First-principles data

compound & symmetry & case & experiment & functional & remark & result \\
\hline
MoS2 & - & two-dimensional crystal, +2.4% biaxial strain in its plane & - & non-SCC DFTB+LJ (tight binding) & - & lowest optical phonon frequency at Γ (imaginary shown as negative) 479.6 1/cm \\
MgS & P6_3mc, hexagonal & -2.25% biaxial strain in the (11-20) plane & unstrained MgS (B1, Fm-3m): refractive index = 2.271 (at 589 nm); unstrained MgS (rock salt, Fm-3m): electronic permittivity = 5.1 & PBEsol & - & lowest optical phonon frequency at Γ (imaginary shown as negative) 55.71 1/cm; average high-frequency dielectric constant 4.166; zero-frequency electronic refractive index (directional average) 2.041 \\
NaH6SO6F & R3, rhombohedral & - & - & SevenNet-0 (machine-learned potential) & - & lowest optical phonon frequency at Γ (imaginary shown as negative) 141.3 1/cm \\
Cr6RuRhN2 & P4/mmm & - & - & SevenNet-l3i5 (machine-learned potential) & - & lowest optical phonon frequency at Γ (imaginary shown as negative) -214.6 1/cm \\
TiSiO4 & I4_1md, tetragonal & - & - & SevenNet-0+D3(BJ) (machine-learned potential) & - & lowest optical phonon frequency at Γ (imaginary shown as negative) 153.8 1/cm \\
PdCuNiSn & F-43m & - & - & PET-OMat-S (machine-learned potential) & - & lowest optical phonon frequency at Γ (imaginary shown as negative) 131.2 1/cm \\
CsNaCl2 & R-3m & +3% biaxial strain in the (0001) plane, other dimensions held & - & PBE & - & lowest optical phonon frequency at Γ (imaginary shown as negative) 60.69 1/cm; average high-frequency dielectric constant 2.439 \\
LaYSc2O6 & R32 & - & - & SevenNet-0 (machine-learned potential) & - & lowest optical phonon frequency at Γ (imaginary shown as negative) -153.2 1/cm \\
ordered LiTa0.5Nb0.5O3 & Fm-3m, cubic & - & - & MACE-MPA-0 (machine-learned potential) & - & lowest optical phonon frequency at Γ (imaginary shown as negative) -255.2 1/cm \\
Mn2HgGe & Pmmm, orthorhombic & - & - & PBE & - & lowest optical phonon frequency at Γ (imaginary shown as negative) 61.29 1/cm \\
ZrMo2 Laves phase & - & -0.8% biaxial strain in the (001) plane & - & EAM (force field) & - & lowest optical phonon frequency at Γ (imaginary shown as negative) 123.3 1/cm \\
LiCuIn2Se4 & I-4, tetragonal & - & - & LDA & - & lowest optical phonon frequency at Γ (imaginary shown as negative) 53.77 1/cm \\
AuCu3InBi & P-6m2, hexagonal & - & - & PET-MAD-S 1.6 (machine-learned potential) & - & lowest optical phonon frequency at Γ (imaginary shown as negative) -44.70 1/cm \\
Fe3Si & Pm-3m, cubic & - & - & PBE & - & lowest optical phonon frequency at Γ (imaginary shown as negative) 209.5 1/cm \\
zinc-blende SiGe & F-43m & -1% uniaxial strain along [111] & - & Tersoff (force field) & - & lowest optical phonon frequency at Γ (imaginary shown as negative) 448.1 1/cm \\
HfZr2SiO8 & Pmm2 & - & - & SevenNet-0+D3(BJ) (machine-learned potential) & - & lowest optical phonon frequency at Γ (imaginary shown as negative) -264.5 1/cm \\
Al2PSb & R-3m & - & - & PET-OMat-S (machine-learned potential) & - & lowest optical phonon frequency at Γ (imaginary shown as negative) 99.82 1/cm \\
LiBS2 & R3m, rhombohedral & - & - & PBEsol & - & lowest optical phonon frequency at Γ (imaginary shown as negative) 128.0 1/cm \\
MgMnSe2 & I4_1/amd, tetragonal & - & - & SevenNet-0 (machine-learned potential) & - & lowest optical phonon frequency at Γ (imaginary shown as negative) 55.13 1/cm \\
ordered AlP0.375As0.625 & Amm2, orthorhombic & - & - & PET-OMat-S (machine-learned potential) & - & lowest optical phonon frequency at Γ (imaginary shown as negative) 75.98 1/cm \\
ScAlN2 & P3m1 & - & - & r2SCAN & - & lowest optical phonon frequency at Γ (imaginary shown as negative) 213.1 1/cm; average high-frequency dielectric constant 5.393; zero-frequency electronic refractive index (directional average) 2.322; optical anisotropy Δn (ne − no) -0.013 \\
Ag3Zn & Pm-3m, cubic & - & - & PBEsol & - & lowest optical phonon frequency at Γ (imaginary shown as negative) 105.9 1/cm \\
Hf5Al2C3 & R-3m & - & - & SevenNet-l3i5 (machine-learned potential) & - & lowest optical phonon frequency at Γ (imaginary shown as negative) 37.68 1/cm \\
ScAlO3 & P4/mbm, tetragonal & - & - & PBEsol & - & lowest optical phonon frequency at Γ (imaginary shown as negative) -187.5 1/cm \\
ordered Sn0.5Si0.5O2 & Cmmm, orthorhombic & -3% biaxial strain in the (001) plane, other dimensions held & - & PBEsol & - & lowest optical phonon frequency at Γ (imaginary shown as negative) 81.36 1/cm; average high-frequency dielectric constant 3.883 \\
ordered Zr0.5Ti0.5O2 & I-4m2, tetragonal & - & - & PBEsol & - & lowest optical phonon frequency at Γ (imaginary shown as negative) -135.0 1/cm \\
Ta2VC3 & I4/mmm, tetragonal & - & - & PET-OMat-S (machine-learned potential) & - & lowest optical phonon frequency at Γ (imaginary shown as negative) 129.1 1/cm \\
AgCuS & Cmcm, orthorhombic & +1.5% biaxial strain in the (001) plane & - & PBEsol & doubtful: it relaxed to a cell whose proportions differ from the given one's by over 8% & lowest optical phonon frequency at Γ (imaginary shown as negative) 17.81 1/cm \\
β-PtO2 & Pnnm & -1.2% biaxial strain in the (001) plane & - & PBE & - & lowest optical phonon frequency at Γ (imaginary shown as negative) 173.0 1/cm \\
sulvanite-type Cu3TaTe4 & - & - & - & PBEsol & - & lowest optical phonon frequency at Γ (imaginary shown as negative) 64.41 1/cm; average high-frequency dielectric constant 10.05; zero-frequency electronic refractive index (directional average) 3.170; optical anisotropy Δn (ne − no) 0.000 \\
ordered In0.25Sc0.25Al0.5N & R-3m, rhombohedral & - & - & PET-OMat-S (machine-learned potential) & - & lowest optical phonon frequency at Γ (imaginary shown as negative) 110.7 1/cm \\
GeSiO4 & Cmmm & +1% uniaxial strain along [010] & - & PBEsol & - & lowest optical phonon frequency at Γ (imaginary shown as negative) 181.8 1/cm; average high-frequency dielectric constant 3.904 \\